Simulation summary

| Crystal | Space group | Functional | 450 nm reflectance [%] | 550 nm reflectance [%] | 633 nm reflectance [%] | 650 nm reflectance [%] |
|---|---|---|---|---|---|---|
| Y4AsTe2S | P2/m | r2SCAN+rVV10 | 23 | 27 | 32 | 35 |
| InZn<sub>6</sub>La<sub>2</sub> | #164 | r²SCAN | 61 | 61 | 63 | 64 |
| AgPtMg<sub>3</sub> | #63 | r²SCAN | 66 | 65 | 71 | 72 |
| ZnPd<sub>5</sub>Si | #123 | r²SCAN | 59 | 56 | 58 | 59 |
| Tc<sub>2</sub>EuO<sub>8</sub> | #164 | r2SCAN+rVV10 | 13 | 17 | 14 | 13 |
| Ca2MgCu3 | R-3m | r²SCAN | 49 | 77 | 82 | 83 |
| ordered PdIn<sub>0.5</sub>Al<sub>0.5</sub> | #123 | r²SCAN | 46 | 43 | 50 | 56 |
| Ga<sub>2</sub>AuNb | #123 | r²SCAN | 46 | 46 | 46 | 46 |
| SnInSc | #14 | r²SCAN | 62 | 63 | 63 | 63 |
| AgTe5 | Cmcm | r2SCAN+rVV10 | 83 | 83 | 83 | 82 |
| AgCuSrSb<sub>2</sub> | #119 | r2SCAN+rVV10 | 51 | 43 | 46 | 46 |
| Ti2IrPt5 | Pbam | r²SCAN | 67 | 61 | 61 | 60 |
| IrSc<sub>3</sub>B<sub>7</sub> | #63 | r²SCAN | 40 | 44 | 42 | 41 |
| Ir<sub>3</sub>Y<sub>2</sub>Ge<sub>4</sub> | #64 | r²SCAN | 44 | 45 | 48 | 49 |
| TiPd4Pt3 | Immm | r²SCAN | 67 | 68 | 71 | 71 |
| CuPdRhHf | #216 | r²SCAN | 48 | 48 | 53 | 55 |